CSi$_3$ (11$\bar{2}$0) surface (space group No. 160), 9.9 Å thick film / DFT (PBE) / density of states within about 0.2 eV of the Fermi energy: 0.296 states/eV per atom
PtNi3Al4 (space group Cmmm), (100) surface, 14.6 Å film / DFT (PBEsol) / density of states within about 0.2 eV of the Fermi energy: 0.439 states/eV per atom
Ga$_2$NP (space group No. 160) / vdW-DF-cx / density of states within about 0.2 eV of the Fermi energy: 0.076 states/eV per atom
NiCu (110) surface (space group No. 221), 11.8 Å thick film / DFT (PBEsol) (remark: doubtful) / density of states within about 0.2 eV of the Fermi energy: 1.306 states/eV per atom / spin polarization around the Fermi energy: -57.68 %
GeSb2Se2Te2 (space group R-3m) / DFT (PBEsol) / density of states within about 0.2 eV of the Fermi energy: 0.118 states/eV per atom
Hg$_2$In (100) surface (space group No. 139), 7.3 Å thick film / LDA (VWN) / density of states within about 0.2 eV of the Fermi energy: 0.493 states/eV per atom
ThRu2Ge2 (space group I4/mmm), (100) surface, 6.4 Å film / DFT (PBEsol) / density of states within about 0.2 eV of the Fermi energy: 0.852 states/eV per atom
corundum V2O3 (space group R-3c) / PBEsol+U (remark: doubtful) / density of states within about 0.2 eV of the Fermi energy: 0.097 states/eV per atom / spin polarization around the Fermi energy: 100 %
VNbO$_4$ (010) surface (space group No. 14), 7.1 Å thick film / DFT (PBEsol) / density of states within about 0.2 eV of the Fermi energy: 0.556 states/eV per atom / spin polarization around the Fermi energy: 67.18 % / maximum site-projected spin moment: 1.224 Bohr magnetons
orthorhombic copper germanium selenide (100) surface, 7.9 Å thick film / DFT (PBEsol) / density of states within about 0.2 eV of the Fermi energy: 0.169 states/eV per atom
TaNbGa6 (space group Cmme), (110) surface, 4.6 Å film / DFT (PBE) / density of states within about 0.2 eV of the Fermi energy: 0.635 states/eV per atom
Ta$_2$PdS$_6$ (space group No. 12), isolated sheet, 2 monolayers / PBE+D3(BJ) / density of states within about 0.2 eV of the Fermi energy: 0.151 states/eV per atom
HfC (hafnium monocarbide), thin (110)-oriented layer, ~14 Å thick, outermost Hf replaced by Zr / DFT (PBE) (remark: doubtful) / density of states within about 0.2 eV of the Fermi energy: 0.302 states/eV per atom
HfReSi (space group No. 189) / optB88-vdW / density of states within about 0.2 eV of the Fermi energy: 0.258 states/eV per atom
Mn$_2$AlSb, thin (100)-oriented layer, film thickness ~10 Å, plane indexed on the ordered lattice, Bi replacing the outermost Sb atoms / DFT (PBE) / density of states within about 0.2 eV of the Fermi energy: 0.745 states/eV per atom / spin polarization around the Fermi energy: -47.53 % / maximum site-projected spin moment: 3.340 Bohr magnetons
D022 titanium trialuminide (100) surface (space group No. 139), 3.8 Å thick film / DFT (r2SCAN) / density of states within about 0.2 eV of the Fermi energy: 0.988 states/eV per atom